Calculations on ZrTa₄Ru₅ in P4/mmm with DFT-r2SCAN yield an absorption cross section per unit volume of a small sphere in water from 400 to 700 nm of 8.4 μm²/μm³ and an absorption cross section per unit volume of a small sphere in water from 700 to 1350 nm of 5.7 μm²/μm³.
Calculations on Ca₃NiSn₄ in Pmmn with DFT-r2SCAN yield an absorption cross section per unit volume of a small sphere in water from 400 to 700 nm of 16 μm²/μm³ and an absorption cross section per unit volume of a small sphere in water from 700 to 1350 nm of 6.5 μm²/μm³.
With DFT-r2SCAN, we obtain for Nb2VAlB8 in P6/mmm an absorption cross section per unit volume of a small sphere in water from 400 to 700 nm of 14 μm²/μm³ and an absorption cross section per unit volume of a small sphere in water from 700 to 1350 nm of 5.5 μm²/μm³.
Calculations on Pd3PtSe8 in R-3m with r2SCAN+rVV10 yield an absorption cross section per unit volume of a small sphere in water from 400 to 700 nm of 14 μm²/μm³ and an absorption cross section per unit volume of a small sphere in water from 700 to 1350 nm of 3.6 μm²/μm³.
With DFT-r2SCAN, we obtain for Sc₄NiRh₂Pd in R3̄m an absorption cross section per unit volume of a small sphere in water from 400 to 700 nm of 23 μm²/μm³ and an absorption cross section per unit volume of a small sphere in water from 700 to 1350 nm of 7.9 μm²/μm³.
Calculations on Pd₄Te in Fdd2 with DFT-r2SCAN yield an absorption cross section per unit volume of a small sphere in water from 400 to 700 nm of 18 μm²/μm³ and an absorption cross section per unit volume of a small sphere in water from 700 to 1350 nm of 5.0 μm²/μm³.
Calculations on TiPd₂Cu in P4/mmm with DFT-r2SCAN yield an absorption cross section per unit volume of a small sphere in water from 400 to 700 nm of 9.2 μm²/μm³ and an absorption cross section per unit volume of a small sphere in water from 700 to 1350 nm of 3.9 μm²/μm³.
Calculations on Zr5Fe4Ir in P4/mmm with DFT-r2SCAN yield an absorption cross section per unit volume of a small sphere in water from 400 to 700 nm of 13 μm²/μm³ and an absorption cross section per unit volume of a small sphere in water from 700 to 1350 nm of 5.7 μm²/μm³.
Calculations on Ti₇Co₃ in P6₃mc with DFT-r2SCAN yield an absorption cross section per unit volume of a small sphere in water from 400 to 700 nm of 11 μm²/μm³ and an absorption cross section per unit volume of a small sphere in water from 700 to 1350 nm of 3.8 μm²/μm³.
With r2SCAN+rVV10, we obtain for Sr2ScHfAs4 in P2/m an absorption cross section per unit volume of a small sphere in water from 400 to 700 nm of 19 μm²/μm³ and an absorption cross section per unit volume of a small sphere in water from 700 to 1350 nm of 8.4 μm²/μm³.
Calculations on Ba₂BiTeO₆ in Fm3̄m with DFT-r2SCAN yield an absorption cross section per unit volume of a small sphere in water from 400 to 700 nm of 11 μm²/μm³ and an absorption cross section per unit volume of a small sphere in water from 700 to 1350 nm of 20 μm²/μm³.
With DFT-r2SCAN, we obtain for Zr₆GaSn₂ in P6̄2m an absorption cross section per unit volume of a small sphere in water from 400 to 700 nm of 15 μm²/μm³ and an absorption cross section per unit volume of a small sphere in water from 700 to 1350 nm of 3.9 μm²/μm³.
Calculations on CaAg4P2 in R-3m with DFT-r2SCAN yield an absorption cross section per unit volume of a small sphere in water from 400 to 700 nm of 12 μm²/μm³ and an absorption cross section per unit volume of a small sphere in water from 700 to 1350 nm of 1.6 μm²/μm³.
With DFT-r2SCAN, we obtain for Zr₄GaC₂S in P6̄m2 an absorption cross section per unit volume of a small sphere in water from 400 to 700 nm of 16 μm²/μm³ and an absorption cross section per unit volume of a small sphere in water from 700 to 1350 nm of 5.9 μm²/μm³.
Calculations on LaPd₆Al₄ in P6̄m2 with DFT-r2SCAN yield an absorption cross section per unit volume of a small sphere in water from 400 to 700 nm of 20 μm²/μm³ and an absorption cross section per unit volume of a small sphere in water from 700 to 1350 nm of 5.5 μm²/μm³.
With DFT-r2SCAN, we obtain for GdFe₄P₁₂ in Im3̄ an absorption cross section per unit volume of a small sphere in water from 400 to 700 nm of 4.9 μm²/μm³ and an absorption cross section per unit volume of a small sphere in water from 700 to 1350 nm of 1.2 μm²/μm³.